DFT results

Mg diffusion in fcc Cu along the Σ3 (111) symmetric tilt grain boundary with tilt axis [1-10] was studied in r2SCAN (remark: this method missed its lab check), where its activation energy for migration of the Mg–vacancy pair on Cu sites along [1-10] equals 0.76 eV and its activation energy for migration of the Mg–vacancy pair on Cu sites along [11-2] equals 0.76 eV. Zn at the Σ3 (110) twist grain boundary in bcc Mo (substituting for Mo, 4.75 solute atoms per nm²) was studied in r2SCAN + Landauer transport (remark: this method missed its lab check on pure metals' clean boundaries; may not be converged), where its Δγ_GB (specific resistance change from the clean GB) equals 0.309 fΩ m², its resistance-area product equals 1.07 fΩ m², its mean electron reflection probability equals 55.3 % and its G/A (Landauer) equals 0.5173 ×10¹⁵ S/m². Within PBEsol, tetragonal (P42/nmc) Hf0.5Zr0.5O2 with Tb on 18.8% of the cation sites and compensating vacancies on 4.69% of the O sites (stress-free, one quasi-random Hf13Zr13Tb6O61 cell) (remark: the same calculation in r2SCAN+rVV10 missed its lab check; the tetragonal cell is distorted, and is tetragonal only on average; nearer to cubic than to tetragonal) is found to have a one third of the trace of the static dielectric tensor at fixed strain of 31.1, a smallest principal component of the clamped static dielectric tensor of 28.0, an intermediate principal component of the static permittivity tensor (clamped) of 28.9 and a highest principal static relative permittivity at constant strain of 36.2. The band of the wag of CH2 bonded to C and N (mixed with the umbrella of CH3 bonded to C; 5 modes per cell) at the reacting site after the step Si-H* + Hf(NEt2)4 → Si-Hf(NEt2)3* + HNEt2 on dimerized Si(100) slab (2×1 reconstruction, one terminal H per dimer atom) (A_cell = 1.2 nm²) was studied in r2SCAN+rVV10 (remark: the product may have lower forms), where its intensity-weighted ⟨ν̃_harm⟩ equals 1371 cm⁻¹ and its vibrational wavenumber in the harmonic approximation with hydrogen exchanged for deuterium equals 1120 cm⁻¹. Within LAK on r2SCAN geometries, a Ga atom (bonded to 4 O; 3.49 Å from the defect) at an O vacancy (charge +2; the missing O was bonded to 1 In and 2 Ga; nearest metals Ga at 2.0 Å, In at 2.0 Å, Ga at 3.0 Å, Ga at 3.1 Å and Ga at 3.5 Å) in amorphous In-Ga-Zn-O (In:Ga:Zn = 2:3:1) (remark: such values missed their lab check; a learned potential made the glass) is found to have a nuclear quadrupole coupling constant C_Q of ⁷¹Ga of 21.2 MHz. Within optB88-vdW//rev-vdW-DF2, the reaction Al(N(CH3)2)(Cp)* → Al(Cp)* + N(CH3)2* on Al-terminated NiAl(100) (remark: this method puts whole depositions too far uphill; an adsorbate's ring lies on the surface, and has nearly left its metal) is found to have a reaction energy for separately adsorbed reactants and products of 0.17 eV. tetragonal (P42/nmc) ZrO2 with Al on 12.5% of the cation sites and compensating vacancies on 3.12% of the O sites, with the dopants filling adjacent cation planes in turn, normal to the polar phase's a axis (stress-free, Zr28Al4O62 cell) was studied in HSE06 on r2SCAN+rVV10 geometries (remark: not checked against measurements; the polar phase is strongly distorted), where its highest occupied state relative to that of the ferroelectric Pca2_1 phase (anion alignment) equals -0.10 eV and its CBO with respect to the polar Pca21 phase, aligned at the anions equals 0.04 eV. the aqueous conversion of [Hg(NH2OH)2(H2O)3]²⁺ (distorted square pyramidal, singlet, ligand bound by 2 amine N, protonated at O on N ×2) to [Hg(NH2OH)2(H2O)2]²⁺ (seesaw, singlet, ligand bound by 2 amine N, protonated at O on N ×2) (balanced by liquid water; ligand, in any protonation state: hydroxylamine) was studied in r2SCAN-D4/SMD//B3LYP-D4 with no outer waters (remark: not checked against measurements), where its standard Gibbs energy change (ΔG°, 25 °C) equals 7.2 kJ mol⁻¹.